* tetragonal PbTiO$_3$ (space group P4mm, tetragonal), +0.8% uniaxial strain along [110]: HSEsol calculated smallest direct gap 3.390 eV
* zinc blende InP (space group F-43m, cubic), +3.6% shear strain between [110] and [001]: HSE03 calculated smallest direct gap 1.173 eV; vs experiment: unstrained InP (sphalerite, F-43m): band gap 1.3 eV
* Ba$_3$Sn$_2$As$_4$ (space group P2$_1$/c, monoclinic), +3.6% uniaxial strain along [001]: HSE06@PBE calculated smallest direct gap 1.317 eV
* AlNbO$_4$ (space group P-42$_1$m, tetragonal): GGA-PBEsol calculated smallest direct gap 2.880 eV